Task: estimate the DFT-PBE result for Al₂LuLaO₆ in I4̄2m, #121 (under 12 GPa pressure).
Answer: change in volume -5.419 %

Task: estimate the DFT-PBEsol result for Pb₂BaSrS₆ in I4̄2m, #121 (under 1 GPa pressure).
Answer: change in volume -2.209 %

Task: estimate the DFT-PBEsol result for Ta₂O₅ in I4/mmm, #139 (under 6 GPa pressure).
Answer: change in volume -3.787 %

Task: estimate the DFT-PBEsol result for Pb₂Cs₂Cl₃Br₃ in P4̄m2, #115 (under 4 GPa pressure).
Answer: change in volume -12.33 %

Q: What does DFT-PBEsol give for BiFeO3 in R3m (at 12 GPa)?
A: The change in volume is -8.295 %.

Q: What does DFT-PBE give for Ge₅Si₃ in P3m1, #156 (under 1.5 GPa pressure)?
A: The change in volume is -1.989 %.

Task: estimate the DFT-PBEsol result for CsRbPb2I6 in P4/mmm (at 1.5 GPa).
Answer: change in volume -7.010 %

Task: estimate the DFT-PBE result for IrMgP₂ in R3m, #160 (under 1 GPa pressure).
Answer: change in volume -1.135 %

Task: estimate the DFT-PBEsol result for Ag₂Ba₂CSe in P6̄m2, #187 (under 1 GPa pressure).
Answer: change in volume -1.951 %

Task: estimate the DFT-PBE result for LiCsClBr in R3m, #160 (under 1.5 GPa pressure).
Answer: change in volume -7.812 %

Task: estimate the DFT-PBEsol result for BiAgCs₂IBr₅ in I4mm, #107 (under 2 GPa pressure).
Answer: change in volume -6.241 %

Q: What does rev-vdW-DF2 give for GaInSbCl in P3m1, #156 (under 1 GPa pressure)?
A: The change in volume is -8.238 %.